Computed values

formula  space group  method  E<sub>vac</sub> − E<sub>VBM</sub> [eV]
ZrSe<sub>2</sub>S(100)  Pnma  r2SCAN+rVV10  5.90
PdSnF<sub>6</sub>(01-12)  R-3  DFT (r2SCAN)  8.57